{"formula": "MgGe2Se3", "sg": "Immm", "xc": "r2SCAN", "electron effective mass along b [m0]": 0.059, "electron effective mass along the a axis [m0]": 0.65, "c-axis electron effective mass [m0]": 1.2}
{"formula": "Tl4ZrS4", "sg": "P-1", "xc": "r2SCAN+rVV10", "conduction-band effective mass at 18° from the c axis [m0]": 0.53, "electron effective mass at 23° from [11̄0] [m0]": 0.82, "electron effective mass m* along a direction tilted 31° from the reciprocal axis a* [m0]": 2.4}
{"formula": "Y₂VO₅", "sg": "C2/c", "xc": "r2SCAN+U", "electron effective mass m* along a direction tilted 4° from the reciprocal axis a* [m0]": 14, "electron effective mass along b [m0]": 21}
{"formula": "Rb₃LaAs₂O₆", "sg": "P3̄m1", "xc": "r2SCAN", "conduction-band effective mass parallel to the ab plane [m0]": 2.1, "c-axis electron effective mass [m0]": 3.2}
{"formula": "RbSmHgTe₃", "sg": "Cmcm", "xc": "r2SCAN+rVV10", "electron effective mass along the a axis [m0]": 0.20, "c-axis electron effective mass [m0]": 0.33, "electron effective mass along b [m0]": 0.40}
{"formula": "C₁₀H₈HgI₂N₂S₂", "sg": "C2/c", "xc": "r2SCAN+rVV10", "electron effective mass perpendicular to the bc plane [m0]": 1.2, "c-axis electron effective mass [m0]": 5.8, "electron effective mass along b [m0]": 6.6}
{"formula": "MgSnTe₂", "sg": "P3m1", "xc": "r2SCAN+rVV10", "conduction-band effective mass parallel to the ab plane [m0]": 0.27, "c-axis electron effective mass [m0]": 3.5}
{"formula": "TiH2Cl3", "sg": "P63/mmc", "xc": "r2SCAN+U+rVV10", "c-axis electron effective mass [m0]": 4.3}